Computed values

a stack of α-In2Se3-type In2S3 (fourfold side down), α-In2Se3-type In2S3 (fourfold side down) and α-In2Se3-type In2S3 (fourfold side up) (bottom to top) in AbBcA BaAcB AcBbA stacking, sites lettered from the bottom, anions in capitals by rev-vdW-DF2 with spin-orbit coupling (remark: not checked against measurements; rough, as the gap is nearly or fully closed) => avg. ESP at layer 2 atoms minus avg. ESP at layer 1 atoms (bottom-up numbering) -1121.1 mV, avg. ESP at layer 3 atoms minus avg. ESP at layer 2 atoms (bottom-up numbering) 82.0 mV
TiN(111) terminated by a full O overlayer where the next N plane would sit, with one H per three O, reaction O-H* + HfCp2Cl2 → O-Hf(C5H5)Cl2* + CpH (HfCp2Cl2 = dichlorobis(cyclopentadienyl)hafnium), supercell area of 0.93 nm² by r2SCAN+rVV10 => r(Hf–O) for the bond formed, product structure 2.37 Å
polar orthorhombic (Pca21) ZrO2 with Ce on 6.25% of the cation sites, (001) film at 0% biaxial strain, one quasi-random Zr30Ce2O64 cell by PBEsol (remark: not checked against measurements) => a lattice parameter 5.274 Å, cell length b 5.077 Å, c lattice parameter 5.098 Å
silanol-terminated SiO2 (α-cristobalite, (101) face) with 4.9 single ≡Si–OH sites per nm², C atom (in C4H12NOSi; bonded to 2 H, N and C; one of 2 alike) of the adsorbed product of the step O-SiH2(NEt2)* + N2O → O-SiH(NEt2)(OH)* + N2 (earlier: SiH2(NEt2)2 binds at O-H and loses NEt2 as HNEt2), 0.61 nm⁻² coverage by PBEsol ΔSCF on r2SCAN+rVV10 geometries (remark: its lab check passed, but had no case like this; the product may have lower forms) => C 1s core-electron binding energy (CEBE) from the adsorbate-free substrate's vacuum level on a scale anchored to one measured line 290.98 eV
cubic yttria (Ia-3), Ca dopant on an Y site, Wyckoff 8a site, 6-fold coordinated by O, mean neighbour distance 2.28 Å by r2SCAN with HSE06 band edges + a polaron self-interaction correction (remark: the host's gap may be too narrow; this method missed its lab check) => charge-state transition level (0/-) referenced to the VBM 1.00 eV, charge-state transition level (0/-) under the CBM 4.65 eV
a free-standing (110) film of 16 cation layers cut from monoclinic (P21/c) ZrO2, bare by r2SCAN+rVV10 (remark: not checked against measurements) => surface stress along the 5.29 Å cell edge (tensile positive) -2.61 N/m, surface stress perpendicular to the 5.29 Å cell edge (tensile positive) 1.56 N/m, shear surface stress along the 5.29 Å cell edge (absolute value) 0.26 N/m
an O vacancy in amorphous Ga-Zn oxide (Ga:Zn = 1:1), 162-atom sample no. 6 by r2SCAN + transition-state theory (remark: a learned potential made the glass; not checked against measurements) => log₁₀ Dq (cm² s⁻¹), q = +2, at 100 °C -23.5, log₁₀ Dq (cm² s⁻¹), q = +2, at 200 °C -19.1, log₁₀ Dq (cm² s⁻¹), q = +2, at 300 °C -16.2, log₁₀ Dq (cm² s⁻¹), q = +2, at 400 °C -14.2
gaseous Hf(OMe)4(OH2)⁻, doublet, anion of: aquatetramethoxohafnium by ωB97X-D3(BJ) (remark: more diffuse functions might bind the anion more; the ion is at best metastable) => min. Hf-O distance (centre to ligand) 1.946 Å, maximum Hf–O distance (central atom to ligand) 2.326 Å, smallest angle between two Hf–O bonds at the same Hf atom 77 deg, max. bond angle O-Hf-O 169 deg
a single W adatom on W(110) with Mn in a quarter of its top layer by r2SCAN+rVV10 (remark: not checked against measurements; the added element's arrangement is assumed) => adatom migration barrier for hopping in the most favorable direction 0.947 eV, activation barrier for atomic exchange between the adatom and the surface layer 2.740 eV
LaF3 (0001) surface, ligand transfer F* + Sn(acac)2 → acac* + SnF(acac), which hands acac to a top La atom (originally bonded to 9 F), cell area 1.33 nm² by r2SCAN+rVV10 (remark: this method missed its lab check on barriers; a higher saddle may lie on the way; a lower path may exist; the saddle covers only a later part of the step) => barrier height measured from the adsorbed state 0.68 eV, ΔETS (relative to the separated reactants) -0.84 eV
otherwise H-passivated Si(110) surface, reaction SiH3CH3(g) → SiH2CH3* + H* (dissociative adsorption; SiH2CH3 goes to the Ge atom and H to the Si atom) at two bonded surface atoms (bare Si and bare Ge), surface supercell of 1.25 nm² by transition-state theory on HSE06-D3(BJ)//r2SCAN+rVV10 with a CCSD(T) cluster correction (remark: r2SCAN+rVV10 missed its lab check on barriers) => base-10 logarithm of the rate constant (s⁻¹) at 800 °C, with the adsorbed state as the initial state 9.7, base-10 logarithm of the rate constant (s⁻¹) at 1000 °C, with the adsorbed state as the initial state 10.1
Cl adsorbed on clean Si(100)-p(2×2) with tilted dimers, 1.7 atoms/nm², removal of one surface atom as SiCl(g), cell area 1.18 nm² by RPBE//r2SCAN+rVV10 (remark: not checked against measurements; an upper bound) => E_rem, lowest value among the sites found, any ligands sourced from the surface 5.15 eV
low-density a-InGaZnO4 (ρ = 5.53 g/cm³), O atom (bonded to 1 In, 1 Ga and 1 Zn at 1.85 to 2.14 Å), defect-free, melt-quenched sample 3 by r2SCAN (remark: such values missed their lab check; a learned potential made the glass) => ¹⁷O quadrupole coupling C_Q (eQV_zz/h) 5.25 MHz, ηQ 0.18
freestanding (001)-oriented monoclinic HfO2 (P21/c) thin film with a thickness of 6 cation layers, biaxial strain ε = -3%, bare surfaces by one-shot HSE06 on r2SCAN+rVV10 orbitals and geometries (remark: this method missed its lab check; the k-mesh can miss a band edge) => ionisation energy I from bulk Ev (mean of top and bottom faces) 8.82 eV
B4 AlN with 4.17% cation deficiency and 4.17% nitrogen deficiency in the form of charge-compensating vacancies, fully relaxed Al46N46 supercell, single-domain by r2SCAN+rVV10 => piezo coefficient d33 6.6 pm/V, piezo coefficient d31 -2.5 pm/V, piezo coefficient d15 -2.4 pm/V, effective piezoelectric coefficient d33,f of a clamped film along c 4.96 pm/V
MgCl2 (10-14) surface, reaction Mg(NH3)2* + 2 Cl* → Mg vacancy + MgCl2(NH3)2(g) at a top Mg atom (originally bonded to 5 Cl), cell area 1.56 nm² by rev-vdW-DF2//r2SCAN+rVV10 (remark: not checked against measurements; a state may be metastable) => ΔE_des of the etch product 2.56 eV
the reaction TiHCpCl2* → TiCpCl2* + H* on Al-terminated Al3Ti(110) by r2SCAN+rVV10//rev-vdW-DF2 (remark: the same calculation in rev-vdW-DF2 missed its lab check; may include the slab's own magnetism) => activation barrier relative to the adsorbed reactant 0.50 eV
wurtzite zinc oxide (P63mc), defect pair of an In dopant on a Zn site and a Zn monovacancy, charge +1, spin 1, about Cs symmetry, nucleus: Zn with 4 O at 1.94 to 2.00 Å, 2.0 Å from the atom with the most spin, mean of 2 alike, the lower in isotropic coupling's size of 2 such by DD-PBE0 on HSE06 geometries => eQV_zz/h (⁶⁷Zn) 16.8 MHz, net unpaired spin inside the atomic Voronoi polyhedron 0.006 electrons
gas-phase reaction HfCl4 + Si(OOH)(OSiH3)3 → Hf(OOSi(OSiH3)3)Cl3 + HCl, second reactant: a molecular model of a hydroperoxide; surface modeled: silica by ωB97X-D3(BJ) (remark: the new group bends back onto the metal, which a surface may not allow) => distance between the newly bonded Hf and O atoms in the first product 2.04 Å, Hf–O Mayer bond order in the first product (new bond) 0.79, Hirshfeld atomic charge of hafnium in product 1 0.63 e
substrate-free 1L 2H-WS2 with one Fe adatom by rev-vdW-DF2 => q at EF = E_VBM + Eg/2 0.00 e
vanadium disilicide (P6222), free-standing 0.42 nm thick (0001) film, number of atomic layers N = 2 by r2SCAN (remark: not checked against measurements; magnetic here, unlike the bulk, perhaps spuriously) => energy per atom relative to the bulk crystal at 0 K 0.748 eV/atom, effective surface energy γ_eff at 0 K (excess energy per nominal area) 2.02 J m⁻²
gaseous SrMe2, name: dimethylstrontium by ωB97M-V//ωB97X-D3(BJ) (remark: not checked against measurements) => VIE 7.18 eV, adiabatic ionization potential 6.68 eV, vertical electron affinity 0.49 eV, EA_adiab 0.57 eV, vertical detachment energy of the anion 0.59 eV
the gas-phase dissociative ionization e⁻ + Hf(OiPr) → Hf + OiPr⁺ (rearranged) + 2 e⁻ by r2SCAN-D4//ωB97X-D3(BJ) (remark: not checked against measurements; an atom's spin-orbit lowering may be too small) => thermodynamic threshold energy at 0 K 10.91 eV
MoI2 adsorbed on Si-terminated t-MoSi2(112) by rev-vdW-DF2 => net QTAIM charge on the adsorbate -0.51 e, work function shift on adsorption at 1 adsorbate per 1.24 nm² 0.16 eV, wavenumber of the stiffest harmonic adsorbate mode 242 1/cm
2H-WSe2 (P63/mmc), Ru on W's site by r2SCAN+rVV10 with HSE06 band edges (remark: such peaks were too low in GaN) => luminescence band maximum for radiative capture of an electron by the defect with charge +1 0.76 eV
one K atom on free-standing pristine monolayer 1T-TiS2, where it lands by r2SCAN+rVV10 => QB(K) 0.90 e, m_Hirshfeld(K) 0.00 μ_B, net spin moment 0 μ_B, r_min(K–S) 3.06 Å
the reaction AlCpCl2* → AlCl2* + (Cp)* on Al/Co-terminated CoAl(110) by RPBE//rev-vdW-DF2 (remark: may include the slab's own magnetism) => activation barrier relative to the adsorbed reactant 0.42 eV, transition-state level on the energy profile, with the gas-phase reactant as zero -0.88 eV
β-Si3N4(0001) (NH2: 6.0 nm⁻², NH: 6.0 nm⁻²), band of the symmetric N-H stretch of weakly hydrogen-bonded NH2 bonded to Si (3 modes per cell) at the reacting site before the step N-H* + Si(nPr)Cl3 → N-Si(nPr)Cl2* + HCl, simulation cell of 1.5 nm² by r2SCAN+rVV10 (remark: such values missed their lab check in r2SCAN+rVV10; rough for a hydrogen-bonded group) => anharmonic wavenumber estimated from a Morse potential 3339 1/cm
unsupported 6-cation-layer Hf0.5Zr0.5O2 (001) slab cleaved from the tetragonal P42/nmc phase, 3.6 x 3.6 x 5.2 Å reference cell for hkl, interleaved Hf and Zr planes, top and bottom surfaces each with 1 HF adsorbed per 26 Å² cell by HSE06 on r2SCAN+rVV10 geometries (remark: not checked against measurements) => parent bulk phase energy with the monoclinic (P21/c) bulk set to zero 124.3 meV per cation
12.5 cat.% Al + 6.25 cat.% Ti co-doped tetragonal ZrO2 (P42/nmc) with compensating O vacancies on 3.12% of O sites, zero pressure, one Zr26Al4Ti2O62 SQS by r2SCAN+rVV10 => mean Bader net atomic charge on aluminum 2.59 e, mean Bader net atomic charge on zirconium 2.69 e, mean Bader net atomic charge on titanium 2.32 e, mean Bader net atomic charge on oxygen -1.37 e
O interstitial in a TiN(001)/amorphous HfO2/TiN(001) stack, 6.3 Å from the outermost electrode plane at interface 1, in a-HfO2, 8.6×10¹³ cm⁻² by LAK (remark: one site in one model) => defect charge state with EF aligned to the electrode Fermi level -2 e, change in the electrode's Bader electron count caused by the defect -0.90, Bader charge of the O atom -1.34 e
clean (110) surface of molybdenum, surface Mo atom (bonded to 10 Mo, and to O and C of the adsorbate; level with the adsorbate-free surface's top heavy atom; one of 3 alike) beside intact adsorbed tricarbonyl(1,3-cyclohexadiene)ruthenium, 0.89 nm⁻² coverage by r2SCAN on r2SCAN+rVV10 geometries => atoms-in-molecules (AIM) charge on Mo in the ground state 0.30 e, final-state Bader charge of Mo, including the core-hole charge -0.15 e, full span of initial-state Mo 3d5/2 XPS shifts within the set of like atoms (highest − lowest) 0.07 eV